Simulation summary

Q: What does LAK on r2SCAN geometries give for an O atom (bonded to 3 In; 3.09 Å from the defect) at an O vacancy holding two H (charge +2; as one H on metal and a hydroxyl; the missing O was bonded to 3 In and 1 Ga; nearest metals In at 2.1 Å, In at 2.2 Å, Ga at 2.4 Å, In at 2.4 Å and Ga at 3.7 Å) in amorphous In-Ga-Zn oxide (In:Ga:Zn = 3:2:1) (remark: such values missed their lab check; a learned potential made the glass)?
A: The C_Q(¹⁷O) is 4.91 MHz.